Computed values

compound; theory; remark; shortest distance to an Ru atom at the most stable adsorption site [angstrom]; z_ad − z_top(clean) at the lowest-energy site [angstrom]; Bader charge at the most stable site [e]; Hirshfeld spin moment (absolute value) of the adsorbed atom at its global-minimum adsorption site [Bohr magnetons]
single adatom of Cu on Ru(0001) with one quarter of its top-layer sites taken by Au; r2SCAN+rVV10; "the slab's magnetism may be an artefact; the added element's arrangement is assumed"; 2.50; 1.63; 0.12; 0.00